Simulation summary

1. cubic InP (F-43m), O-on-P substitution neighboring a N-on-P substitution, charge 0, spin 1/2, about Cs symmetry, nucleus: N with 4 In at 2.23 to 2.25 Å, part of the defect, 2.25 Å from the atom with the most spin: HSE06 nitrogen-14 hyperfine interaction tensor eigenvalue closest to zero 43.8 MHz, ¹⁴N principal hyperfine coupling constant (middle by magnitude) 44.0 MHz, A(¹⁴N) principal value (largest in magnitude) 54.6 MHz, core polarisation term of the ¹⁴N isotropic HFCC -2.99 MHz